{"formula": "monoclinic LuBiO₄ (lutetium bismuth oxide)", "sg": "C2/c", "case": "(010) slab, film thickness 5.5 Å", "xc": "r²SCAN+D4", "valence band maximum below the vacuum level [eV]": 7.20}
{"formula": "monoclinic CsRb₂Au₃As₂ (cesium rubidium gold arsenide)", "sg": "C2/m", "xc": "r²SCAN0", "calculated band gap E_g [eV]": 2.50}
{"formula": "tetragonal CoPd₂ intermetallic", "sg": "I4/mmm", "case": "(001) slab, film thickness 22.2 Å", "xc": "DFT-HSE06", "work function [eV]": 4.73}
{"formula": "monoclinic Sb₆STe₈", "sg": "Cm", "case": "2D sheet, 2-layer-thick film", "xc": "HSE06+D3", "calculated band gap E_g [eV]": 0.79}
{"formula": "orthorhombic K₈Na₄P₂BiSb", "sg": "Imm2", "xc": "DFT-r2SCAN", "excess enthalpy over a mechanical mixture of P-6m2 K₄Na₂PSb and P-6m2 K₄Na₂PBi [meV/atom]": 0.159}
{"formula": "trigonal BaFeTeO₆(11-20)", "sg": "P312", "case": "film thickness 7.6 Å", "xc": "DFT-r2SCAN", "remark": "doubtful", "magnetic moment [μB/atom]": 0.44}
{"formula": "trigonal MgZn₅S₅Se", "sg": "P3m1", "case": "Bi on the Se site, substitution level 1/4", "xc": "DFT-r2SCAN", "substitutional energy [eV]": 3.27}
{"formula": "ceria (CeO₂)", "case": "K on the Ce site, substitution level 1/8", "xc": "DFT (LDA)", "remark": "doubtful: it includes the strain energy of another functional's geometry", "substitutional energy [eV]": 12.41}
{"formula": "monoclinic Cd₄Zn₂Se₅Te", "sg": "Cm", "case": "neutral vacancy on the Zn sublattice (next to 3 Se and 1 Te), 36-atom cell, μ_i = μ_i(pure element)", "xc": "PET-OMat-S+D3(BJ) (machine-learned potential)", "E_f [eV]": 2.60}
{"formula": "AuGeAs2", "sg": "I-42d", "case": "Cu substituting for Au, 1 in 8", "xc": "DFT-PBEsol", "substitutional energy [eV]": -0.07}
{"formula": "tetragonal Ni₂HfGe₂ (nickel hafnium germanide)", "sg": "P4/nmm", "xc": "DFT-PBEsol", "ΔE_f [eV atom⁻¹]": -0.55}
{"formula": "Te₂As₂Se", "case": "neutral Te-on-Se antisite in a sheet, 60-atom cell, μ_i = μ_i(pure element)", "xc": "LAK", "remark": "doubtful: it includes the strain energy of another functional's geometry", "E_f [eV]": 0.43}